DFT results

Compound, Symmetry, Theory, Remark, Energy of mixing from MoRu2Si and MoRh2Si in the P4/mmm structure [meV/atom]
MoRuRhSi, I4/mmm, r2SCAN+SOC, doubtful: the cell and its end members may not have kept one structure, -27.86